First-principles data

formula	case	method	remark	result
4H-SiC	S_C–V_Si center, hk pair with h on the C sublattice and k on the Si sublattice, net magnetic moment 1 μB when the charge is -1 and 0 μB when it is -2	r2SCAN	such energies were too low in their lab check	vertical optical emission energy, conduction band to defect, charge -1 before capture 0.37 eV; E_opt (vertical), electron photoionization to the conduction band from charge -2 1.03 eV; vertical luminescence energy for valence-band hole capture, initial defect charge -2 1.58 eV; E_opt (vertical), hole photoionization to the valence band from charge -1 2.24 eV
monoclinic HfO2	N_O–V_O center, at O sites with 4 Hf neighbors (average 2.20 Å) and 4 Hf neighbors (average 2.20 Å), spin moment 1 μB in the 0 charge state and 0 μB in the -1 charge state, with the 0 charge state in a metastable structure	DD-r2SCAN	such values missed their lab check	vertical optical emission energy, conduction band to defect, charge 0 before capture 1.11 eV; E_opt (vertical), electron photoionization to the conduction band from charge -1 3.07 eV